zincblende CdSe in F-43m (uniaxial strain ε = -1.5% along [111]) was studied in HSE06, where its calculated E<sub>g</sub> (direct) equals 1.463 eV. When unstrained CdSe (sphalerite, F-43m) is measured, the band gap is 1.7 eV (300 K, direct).